Q: What does r²SCAN give for LaCrOTe2 in Pnma?
A: The computed Kane energy of the transition across the least direct gap is 0.00 eV.